With DFT-PBEsol, we obtain for the (11-20) face of Sc2InS in R-3m (thickness t = 7.1 Å) a surface energy of 1.26 J/m2. Calculations on the (001) surface of Ta6Mo5Co in Immm (13.5 Å film) with EAM (force field) yield a surface energy of 2.22 J/m2. Calculations on the (110) face of ZrIrCuAl in F-43m (thickness t = 4.4 Å) with MS1 (remark: doubtful: it includes the strain energy of another functional's geometry) yield a surface energy of 1.70 J/m2. With DFT-HSE06, we obtain for the (110) face of CsSnS3 in P-1 (thickness t = 14.4 Å) a surface energy of 0.14 J/m2. Calculations on the (110) face of CaMgAuIn in C2/m (thickness t = 4.1 Å) with PET-OMAD-S (machine-learned potential) yield a surface energy of 0.84 J/m2. Calculations on the (100) face of WRh3 in Pmmn (thickness t = 10.8 Å) with DFT (LDA) (remark: doubtful: it includes the strain energy of another functional's geometry) yield a surface energy of 2.99 J/m2. Calculations on the (001) face of TiNbSi4 in C2/m (thickness t = 21.5 Å) with DFT-PBEsol yield a surface energy of 1.73 J/m2. Calculations on the (110) face of K2RuBr6 in C2/m (thickness t = 11.7 Å) with DFT-r2SCAN yield a surface energy of 0.08 J/m2. With DFT-PBEsol, we obtain for the (11-20) face of FrPbCO3F in P-6m2 (thickness t = 10.8 Å) (remark: doubtful: the cells may differ in a second way, such as a distortion that only some of them made, so their differences needn't come from the stated change) a surface energy of 0.18 J/m2. Calculations on the (110) face of Sr2ZnPBi in Cmc2_1 (thickness t = 8.5 Å) with DFT-HSE06 (remark: doubtful: it includes the strain energy of another functional's geometry) yield a surface energy of 0.68 J/m2. Calculations on the (010) face of MnCo2 in Cmcm (thickness t = 12.7 Å) with MEAM (force field) yield a surface energy of 1.73 J/m2. Calculations on the (100) face of Li5CuO4 in P-1 (thickness t = 9.9 Å) with PBEsol+U+D3(BJ) (remark: doubtful: it includes the strain energy of another functional's geometry) yield a surface energy of 1.21 J/m2. With optPBE-vdW, we obtain for the (110) face of K2LiInAs2 in Cmce (thickness t = 9.9 Å) (remark: doubtful: it includes the strain energy of another functional's geometry) a surface energy of 0.54 J/m2. With DFT (LDA), we obtain for the (010) face of LiAuS2 in C2/m (thickness t = 12.4 Å) (remark: doubtful: it includes the strain energy of another functional's geometry) a surface energy of 1.14 J/m2. Calculations on the (11-20) face of Nb3MoAl2C2 in P3m1 (thickness t = 4.6 Å) with PET-OMat-S (machine-learned potential) yield a surface energy of 2.45 J/m2. Calculations on the (100) face of La3Mn2N5 in Immm (thickness t = 3.6 Å) with PET-OMat-S (machine-learned potential) (remark: not the ground state) yield a surface energy of 0.82 J/m2. With optB88-vdW, we obtain for the (010) face of CuMoO4-III (thickness t = 9.7 Å) (remark: not the ground state; doubtful: it includes the strain energy of another functional's geometry) a surface energy of 0.98 J/m2. With DFT-HSE06, we obtain for the (001) surface of AuAlS2 in C2/c (11.7 Å film) a surface energy of 0.29 J/m2. With r2SCAN+SOC, we obtain for the (11-20) face of Ga4BAs4Sb in R3m (thickness t = 5.9 Å) (remark: doubtful: it includes the strain energy of another functional's geometry) a surface energy of 0.51 J/m2. Calculations on the (11-20) face of ZnGaAsS in R3m (thickness t = 9.8 Å) with SG4 (remark: doubtful: it includes the strain energy of another functional's geometry) yield a surface energy of 0.53 J/m2. With PET-OMAD-S (machine-learned potential), we obtain for the (001) face of AuSn2 in C2/c (thickness t = 4.3 Å) a surface energy of 0.66 J/m2. Calculations on the (100) face of Cd6S5Te in C2 (thickness t = 18.9 Å) with PET-MAD-S 1.6 (machine-learned potential) yield a surface energy of 0.45 J/m2. Calculations on the (11-20) face of Ag6TeO6 in R-3 (thickness t = 10.3 Å) with DFT-r2SCAN (remark: doubtful: it includes the strain energy of another functional's geometry) yield a surface energy of 0.76 J/m2. Calculations on the (010) surface of Zr3Zn4In2 in C2/m (6.6 Å film) with DFT-PBEsol yield a surface energy of 1.63 J/m2.